AlCu3Ga4O12 (space group R3) / r2SCAN / atomic volume: 9.4 Å3/atom